First-principles data

ordered Ga0.5Al0.5P0.5Sb0.5 (space group Pmm2, no. 25) was studied in PBE+D3, where its formation enthalpy equals -0.3 eV atom⁻¹.
KNiHf2F11 (space group C2/m, no. 12) was studied in PBE+U, where its formation enthalpy equals -3.7 eV atom⁻¹.
ordered Ga0.4Al0.6As0.8Sb0.2 (space group R3m, no. 160) was studied in PBE, where its formation enthalpy equals -0.4 eV atom⁻¹.
Bi7Br3 (space group C2/m, no. 12) was studied in PET-OMat-S (machine-learned potential) (remark: doubtful: it includes the strain energy of another functional's geometry), where its formation enthalpy equals -0.1 eV atom⁻¹.
SnSi3 (space group R3) was studied in PBEsol (remark: doubtful: it includes the strain energy of another functional's geometry), where its formation enthalpy equals 0.1 eV atom⁻¹.
ordered AlP0.75Sb0.25 (space group Amm2, no. 38) was studied in SevenNet-l3i5 (machine-learned potential), where its formation enthalpy equals -0.5 eV atom⁻¹.
Within PET-OMat-S (machine-learned potential), Pt2CdSe3 (space group P-3m1, no. 164) is found to have a formation enthalpy of -0.4 eV atom⁻¹.
Within MACE-MPA-0 (machine-learned potential), ordered Mg0.5Zn0.5O (space group Pmc21, no. 26) is found to have a formation enthalpy of -2.2 eV atom⁻¹.
Within PBE, Hf3Ru2N5 (space group Immm, no. 71) is found to have a formation enthalpy of -0.9 eV atom⁻¹.
Ba2BiTaO6 (space group Pmm2) was studied in LDA (remark: doubtful: it includes the strain energy of another functional's geometry), where its formation enthalpy equals -2.7 eV atom⁻¹.
Within MACE-MPA-0 (machine-learned potential), LuScAl2O6 (space group P21/c) is found to have a formation enthalpy of -3.3 eV atom⁻¹.
ZrAg (space group R-3m, no. 166) was studied in rev-vdW-DF2 (remark: doubtful: it includes the strain energy of another functional's geometry), where its formation enthalpy equals 0.1 eV atom⁻¹.
Pd4GeSi3 (space group Pmc21) was studied in PBE (remark: doubtful: it includes the strain energy of another functional's geometry), where its formation enthalpy equals -0.5 eV atom⁻¹.
ordered Li2CdSi0.5Ge0.5O4 (space group Pm, no. 6) was studied in r²SCAN (remark: doubtful: it includes the strain energy of another functional's geometry), where its formation enthalpy equals -2.2 eV atom⁻¹.
Experiment gives Mo3C2 (phase not stated) a formation enthalpy of -64 kJ/mol, or -0.133 eV/atom. Mo3C2 (space group P63/mmc, no. 194) was studied in LDA (remark: doubtful: it includes the strain energy of another functional's geometry), where its formation enthalpy equals 0.1 eV atom⁻¹.
Ga4InN5 (space group R-3m) was studied in PET-OMat-S (machine-learned potential), where its formation enthalpy equals 0.1 eV atom⁻¹.
Within LAK, Cu4SiCO6 (space group C2, no. 5) (remark: doubtful: it includes the strain energy of another functional's geometry) is found to have a formation enthalpy of -1.3 eV atom⁻¹.
ZnSiSb2 (space group P3m1, no. 156) was studied in LDA, where its formation enthalpy equals 0.2 eV atom⁻¹.
Au5Sb (space group R32, no. 155) was studied in PET-OMat-S (machine-learned potential), where its formation enthalpy equals 0.0 eV atom⁻¹.
Pb2Si3C3Sn2 (space group P3m1, no. 156) was studied in rSCAN (remark: doubtful: it includes the strain energy of another functional's geometry), where its formation enthalpy equals 0.4 eV atom⁻¹.
Within WC, Zn2LaSbO6 (space group R-3, no. 148) (remark: doubtful: it includes the strain energy of another functional's geometry) is found to have a formation enthalpy of -2.0 eV atom⁻¹.
Within r²SCAN, HfZr2SiO8 (space group I-4, no. 82) (remark: doubtful: it includes the strain energy of another functional's geometry) is found to have a formation enthalpy of -3.6 eV atom⁻¹.
Sc2ZnSnO6 (space group P-6m2) was studied in MACE-MPA-0 (machine-learned potential), where its formation enthalpy equals -2.5 eV atom⁻¹.
Mg6TeSeO12 (space group R-3, no. 148) was studied in r²SCAN, where its formation enthalpy equals -2.3 eV atom⁻¹.